First-principles data

Within r²SCAN+rVV10, an isolated Co adatom on Cu(100) whose top layer contains Ag at a fraction of 1/4 (remark: the added element's arrangement is assumed) is found to have a d_min(adatom–Cu) at the saddle point of the lowest-energy hopping path of 2.23 angstrom, a height h at the TS of the most favorable hop, above the top atom of the clean surface of 1.58 angstrom, a Bader charge in the transition state (TS) of the easiest hop of 0.17 e and a magnitude of the adatom's Hirshfeld magnetic moment (spin only) at the easiest hop's transition state of 2.17 μ_B.